Calculated properties

[optB88-vdW//rev-vdW-DF2] decomposition of SiH3CH3* into SiH2CH3* and H* over Ni/Si-terminated NiSi(010) (lattice constants ordered b < a < c) (remark: not checked against measurements; a bond is so stretched that an adsorbate may be little more than its pieces): energy change of the surface reaction, each species adsorbed on its own = -0.65 eV
[DFT (r2SCAN)] alpha-quartz SiO2 (space group P3_221, No. 154), interstitial B atom (B(i)), net spin 0 μB at charge -1 and 1 μB at charge -2, in a metastable form at charge -2: configuration coordinate displacement ΔQ for the -1/-2 transition = 3.58 amu^½ Å, max. atomic displacement, -1/-2 = 0.48 angstrom
[DFT (r2SCAN)] 3C-SiC, Pt substituting for Si (Pt(Si)), net spin 0 μB at charge +2 and 1 μB at charge +1 (remark: the same atoms are lower as another defect; such energies were too low in their lab check): vertical emission energy for recombination of a conduction band electron with the defect in charge state +2 = 1.03 eV, vertical defect-to-conduction-band transition energy, initial charge +1 = 1.53 eV, vertical PL energy, valence band hole captured by the defect at q = +1 = 0.19 eV, vertical absorption energy for exciting a valence band electron to the defect at charge +2 = 0.70 eV
[r²SCAN+rVV10] a-Sc2O3, reaction Sc-O + HF → Sc-F + H-O of one molecule with one Sc-O bond, at one 2.11 Å bond picked for a low product, with the attacked Sc bonded to 6 O, and the leaving O to 4 Sc at angles of 101°, 104° and 113° to the bond, in the product (remark: a learned potential made the glass; other bonds change too; the molecule falls apart with no barrier; the attacked bond doesn't fully break): attacked-Sc Bader charge = 2.11 e, atoms-in-molecules (AIM) net charge of the leaving oxygen = -1.40 e, atoms-in-molecules (AIM) net charge of the molecule's fluorine = -0.82 e, transferred-H Bader charge = 0.62 e
[hybrid DFT (HSE06)] corundum (Al2O3), vanadium substituting for Al, charge 0, spin 1, about C3 symmetry, nucleus: O with 3 Al at 1.85 to 1.99 Å and 1 V at 2.03 Å, 2.03 Å from the atom with the most spin, mean of 3 alike: ¹⁷O isotropic hyperfine coupling constant = 0.31 MHz, anisotropic ¹⁷O hyperfine coupling constant b (A∥ = a + 2b) = 0.83 MHz, ¹⁷O quadrupole coupling constant = 2.49 MHz, asymmetry parameter of the electric-field-gradient (EFG) tensor = 0.37, net unpaired spin inside the atomic Voronoi polyhedron = 0.014 electrons, N_p↑ − N_p↓ in the atom's PAW sphere = -0.002 electrons
[harmonic transition-state theory on optB88-vdW//rev-vdW-DF2] *CH3OH → *CH3O + *H on CO*-precovered Mo(321), 9.0 CO* nm⁻², 1.11 nm² cell (remark: the same calculation in rev-vdW-DF2 missed its lab check on clean surfaces' barriers; the layer has a lower arrangement that the search missed; the layer rearranges into a higher form than its reference, and a lower one may exist; the search may have missed a lower arrangement of the layer; any barrier to entering the layer is left out): log10 of the unblocked reaction probability per gas-surface encounter at 300 °C (no blocking by the layer) = -0.1
[LC-ωPBE-D3(BJ)/SMD//B3LYP-D4] Si(OH)3-Si(SiH3)2GeH3/F⁻ etch reaction (SiGe cluster model, Si-Si bond breaking, aqueous), 3 further explicit waters, etchant at 1 mol/L, associative path (remark: this method missed its lab check; the change with temperature is unreliable): log10 of the pseudo-first-order Eyring rate constant per bond in s⁻¹ at 80 °C and 1 mol/L etchant = 3.4
[rev-vdW-DF2] pristine (111) facet of Ni, ordered monolayer of the carboxylic acid C13H23F3O2 (R-COOH → RCOO* + ½ H2, R = 12,12,12-trifluorododecyl), 3.21 molecules per nm², 1 per cell (remark: this kind of calculation missed its lab check): monolayer thickness (top atom of the uncoated surface to top atom of the molecules, excluding H) = 12.8 angstrom
[r²SCAN+rVV10//rev-vdW-DF2] decomposition of surface-bound RuH(PF3)4 to surface-bound Ru(PF3)4 and hydrogen adatom on Ru(0001) (remark: the same calculation in rev-vdW-DF2 missed its lab check; a bond is so stretched that an adsorbate may be little more than its pieces): transition-state energy relative to the adsorbed reactant = 0.07 eV
[r²SCAN+rVV10] freestanding (100)-oriented HfO2 thin film 6 cation layers thick, cut from the ferroelectric orthorhombic Pca2_1 phase, polar axis c, with 3 H2O taken up on each face per 25 Å² cell (remark: not checked against measurements; the bare film is only metastable; some molecules are loosely bound and turn easily; sensitive to the arrangement of H): ionisation potential shift relative to the clean slab (measured from the bulk valence band maximum, averaged over the two faces) = -1.62 eV
[DFT (r2SCAN)] ZnS (space group P6_3mc, No. 186), wurtzite structure, in tension along [0001], other stresses relaxed: true stress in tension at 1% strain = 1.35 GPa, true stress in tension at 2.5% strain = 3.27 GPa, true stress in tension at 5% strain = 6.35 GPa, true stress in tension at 7.5% strain = 9.10 GPa, true stress in tension at 10% strain = 11.4 GPa, true stress in tension at 12.5% strain = 12.9 GPa
[DFT (r2SCAN)] amorphous InGaZnO_x (In/Ga/Zn molar ratio 1/3/6), In atom (bonded to 5 O and 1 H; to 6 O without the defect; 1.94 Å from the defect) at an O vacancy holding one H (charge -1; as H on metal; the missing O was bonded to 1 In, 1 Ga and 2 Zn; nearest metals Zn at 1.6 Å, Zn at 1.8 Å, Ga at 2.2 Å, In at 2.3 Å and Zn at 2.6 Å) (remark: such values missed their lab check, which had only other elements; a learned potential made the glass; it may ionize in a larger cell; metals trap two of the electrons, and in HSE06 such forms are almost never as stable as charge +1): ¹¹⁵In C_Q = 275 MHz, EFG tensor asymmetry = 0.54